Simulation summary

Calculations on an O atom (bonded to 3 In and 2 Ga; 3.87 Å from the defect) at interstitial H (charge +1; as a hydroxyl; nearest metals In at 2.5 Å, Ga at 2.6 Å, Ga at 2.7 Å, Zn at 2.7 Å and In at 3.0 Å) in a-InGaZnO$_{4}$ with HSE06 on r2SCAN geometries (remark: such values missed their lab check; a learned potential made the glass; the sign means little, as η is near 1) yield a ¹⁷O quadrupolar coupling constant C_Q of -2.24 MHz.
With LAK on r2SCAN geometries, we obtain for an O atom (bonded to 1 In and 2 Ga at 1.86 to 2.18 Å) in a-InGaO (In:Ga = 1:1) (quenched structure 3, no defects) (remark: such values missed their lab check; a learned potential made the glass) a ¹⁷O quadrupolar coupling constant C_Q of 5.29 MHz.
With LAK on r2SCAN geometries, we obtain for an O atom (bonded to 1 In, 1 Ga and 1 Zn at 1.81 to 2.20 Å) in In-Ga-Zn oxide (amorphous, 2:2:1 metal atomic ratio) (quenched structure 3, no defects) (remark: such values missed their lab check; a learned potential made the glass) a ¹⁷O quadrupolar coupling constant C_Q of 5.07 MHz.